{"compound": "monoclinic ZrO2", "space_group": "P21/c", "system": "N on O's site next to Ti on Zr's site", "method": "DFT-HSE06", "magnetic moment (q = +4) [μB]": 1, "magnetic moment (q = +3) [μB]": 0, "magnetic moment (q = +2) [μB]": 1, "magnetic moment (q = -1) [μB]": 0, "magnetic moment (q = -2) [μB]": 1}
{"compound": "4H-SiC", "space_group": "P63mc", "system": "As on Si's site next to C on Si's site", "method": "DFT-HSE06", "magnetic moment (q = +1) [μB]": 0}
{"compound": "HfZrO4", "space_group": "Pc, No. 7", "system": "yttrium-strontium pair (YZr–SrHf), an ordered alloy", "method": "DFT-HSE06", "magnetic moment (q = -1) [μB]": 0, "magnetic moment (q = -3) [μB]": 0}
{"compound": "wurtzite ZnO", "space_group": "P6_3mc, No. 186", "system": "vacancy-tin pair (VO–SnZn)", "method": "DFT-HSE06", "remark": "Sn_Zn–v_O(+4) may not be converged", "magnetic moment (q = +4) [μB]": 0}
{"compound": "tetragonal rutile SnO2", "system": "tin–oxygen divacancy (VSn–VO)", "method": "DFT-HSE06", "remark": "v_O–v_Sn can rearrange into a lower defect", "magnetic moment (q = -1) [μB]": 1, "magnetic moment (q = -2) [μB]": 0}
{"compound": "HfO2", "space_group": "Pca21", "system": "Sr on Hf's site next to interstitial H", "method": "DFT-HSE06", "remark": "the host may rearrange around Sr_Hf–H_i(+2)", "magnetic moment (q = +2) [μB]": 1}
{"compound": "zinc-blende GaAs", "space_group": "F-43m", "system": "Be on Ga's site next to Be on Ga's site", "method": "DFT-HSE06", "magnetic moment (q = -2) [μB]": 0}
{"compound": "diamond cubic Si", "space_group": "Fd-3m, No. 227", "system": "fluorine-gallium pair (F_{i}–Ga_{Si})", "method": "DFT-HSE06", "magnetic moment (q = 0) [μB]": 0}
{"compound": "hexagonal GaN", "system": "vacancy-calcium pair (VGa–CaGa)", "method": "DFT-HSE06", "remark": "Ca_Ga–v_Ga(+1) can rearrange into a lower defect; the host may rearrange around Ca_Ga–v_Ga(+1); Ca_Ga–v_Ga can rearrange into a lower defect", "magnetic moment (q = +1) [μB]": 1}
{"compound": "bixbyite In2O3", "space_group": "Ia-3", "system": "Sn on In's site", "method": "DFT-HSE06", "magnetic moment (q = +1) [μB]": 0}
{"compound": "α-Al2O3", "system": "silicon-germanium pair (SiAl–GeAl)", "method": "DFT-HSE06", "magnetic moment (q = +2) [μB]": 0, "magnetic moment (q = 0) [μB]": 0, "magnetic moment (q = -2) [μB]": 0}
{"compound": "2H-MoS2", "space_group": "P6_3/mmc, No. 194", "system": "phosphorus-oxygen pair (PS–OS)", "method": "DFT-HSE06", "magnetic moment (q = 0) [μB]": 1, "magnetic moment (q = -1) [μB]": 0}